Simulation summary

RPBE on rescaled r²SCAN geometries gives the substitutional Mn-Mn pair on Ru sites in hexagonal Ru (space group P6_3/mmc, No. 194) (separated by 4.69 Å in a supercell with 96 lattice sites, nominal site-to-site distance 4.69 Å, 2 host atoms adjacent to both, local moments oppositely aligned) (remark: the same calculation in r2SCAN missed its lab check on indium's pairs in Cu and Ag; the functionals find different magnetic states) a binding energy (positive if they attract) of 0.022 eV.